Calculated properties

gas-phase dissociation SiCl2(OiPr) → SiCl(OiPr) + Cl
functional: B2GP-PLYP-D3(BJ)//ωB97X-D3(BJ)
remark: not checked against measurements
D_0: 2.69 eV

amorphous InGaZnO$_4$ cooled from the melt at 3 K/ps, O atom (bonded to 1 In and 2 Ga; 3.15 Å from the defect) at interstitial H (charge +1; as a hydroxyl; nearest metals Zn at 2.4 Å, In at 2.6 Å, In at 2.7 Å, In at 2.8 Å and In at 2.8 Å)
functional: DFT (r2SCAN)
remark: not checked against measurements; a learned potential made the glass; without the cell's charged background, about 0.2 eV higher per unit of positive charge; with the core hole its sign may differ
O 1s BE shift (initial state only) vs. mean O BE of the defect-free film: 0.24 eV
O 1s BE shift (initial state only, same atom, defective minus pristine): 0.04 eV